DFT results

L12 VRh$_3$, (111) surface, 8.7 Å thin film by MVS → workfunction 4.95 eV
Fe1 I4 Rb2 (P2$_1$) by AK13 → maximum spin magnetic moment on a single atom 3.532 μB
beta-Ti$_3$Au (Pm-3n), Ir on the Au site (Ir$_{\mathrm{Au}}$), on 1 of 8 sublattice sites by HSE06 → density of states within about 0.4 eV of the Fermi energy 0.730 states/eV per atom
Fe1 Nb1 Se2 (P2$_1$/c), freestanding sheet, thickness 1 layer by r²SCAN+D3(BJ) → cleaving energy 0.43 J/m2
PtPdTe4 (C2/m), (110) surface, 4.0 Å film by HISS → workfunction 4.71 eV
C2 Si1 Ta4 (Cmcm) by r²SCAN-L → density of states within about 0.4 eV of the Fermi energy 0.366 states/eV per atom
In1 Po1 Rb1 (Cmcm), (001) surface, 11.0 Å thin film by HSEsol → computed band gap 0.86 eV
In4 Ir3 Rh1 (I4/mmm), (100) surface, 4.6 Å thin film by HSE06 → workfunction 4.63 eV
Ti2Br3ClI2 (Pm) by r²SCAN+D3(BJ) (remark: doubtful: it includes the strain energy of another functional's geometry) → heat of formation -1.53 eV atom⁻¹
TiVRu4Ni2 (Cmmm) by LDA (remark: doubtful: it includes the strain energy of another functional's geometry) → mixing energy relative to VRu$_2$Ni and TiRu$_2$Ni in the P4/mmm structure -2.778 meV per atom
As1 Cu1 O4 Tl2 (P2$_1$), Si on the As site (Si$_{\mathrm{As}}$), on 1 of 4 sublattice sites by PBEsol → substitution energy E$_{sub}$ -3.72 eV
Ag1 Cu2 Mg1 (I4/mmm) by PET-MAD-S 1.6 (machine-learned potential) → lowest ω$_{opt}$(Γ) (< 0 if imaginary) 118.9 cm-1
Hf1 O8 Si2 Ti1 (Immm), (001) surface, 9.6 Å thin film by MACE-MPA-0 (machine-learned potential) → E$_{surf}$ 1.08 J/m2
vysotskite (palladium monosulfide), O on the S site (O$_{\mathrm{S}}$), on 1 of 16 sublattice sites by HSE12 → computed largest spacing between adjacent energy levels near the Fermi level 1.227 eV, computed gap between the highest occupied and lowest unoccupied levels 1.227 eV; vs lab value: undoped PdS (P42/m): band gap = 1.6 eV
As4 Cd2 Ge1 (Pnma), Ga on the Ge site (Ga$_{\mathrm{Ge}}$), on 1 of 4 sublattice sites by r²SCAN+rVV10+SOC (remark: doubtful: it includes the strain energy of another functional's geometry) → substitution energy E$_{sub}$ -0.18 eV
Ba3 Nb2 O9 Sr1 (P-3m1), H on the O site (H$_{\mathrm{O}}$) (6-fold site), on 1 of 18 sublattice sites by HSE06 → computed largest spacing between adjacent energy levels near the Fermi level 3.842 eV, computed gap between the highest occupied and lowest unoccupied levels 0.000 eV
Be1 Cd1 Hg2 Te4 (I-4) by PBEsol → V/N 30.8 Å3/atom
La2 O6 Pt1 Zn1 (C2/m), Li on the Zn site (Li$_{\mathrm{Zn}}$), on 1 of 4 sublattice sites by PET-OMat-S (machine-learned potential) → substitution energy E$_{sub}$ -0.95 eV
Ag1 Au2 (I4$_1$/amd) by PBEsol → density of states within about 0.4 eV of the Fermi energy 0.312 states/eV per atom
As1 Ca2 N1 Zn1 (P2$_1$/m), (100) surface, 6.3 Å thin film by r2SCAN → ⟨d$_{NN}$⟩ 2.246 Å, distance between the top and bottom atomic planes of the slab 4.079 Å, minimum interatomic distance 1.915 Å
Li2 N5 Ta3 (C2/m), Nb on the Ta site (Nb$_{\mathrm{Ta}}$) (site 2 of 3), 8.33% Nb substitution by PBEsol+DMFT → max. long-lived d moment (PM state) 0.045 μB, largest instantaneous d-shell moment m$_{inst}$ 1.583 μB
MgRhCuSn (F-43m) by r2SCAN → cell length a 6.308 Å, mass per unit volume 8.190 g/cm3, ⟨d$_{NN}$⟩ 2.731 Å, minimum interatomic distance 2.731 Å
Ga1 Rh2 Sc4 (R-3m), (0001) surface, 21.8 Å thin film by vdW-DF3-opt1 → density of states within about 0.2 eV of the Fermi energy 0.633 states/eV per atom
Ac2O3 (P-3m1) by HSE06 → computed largest spacing between adjacent energy levels near the Fermi level 4.982 eV, computed gap between the highest occupied and lowest unoccupied levels 4.982 eV